Simulation summary

hexagonal Hf6GaAs2 (space group P-62m) by DFT (r2SCAN) → mean Bader charge (Hf) 0.93 e, mean Bader charge (Ga) -1.80 e, mean Bader charge (As) -1.89 e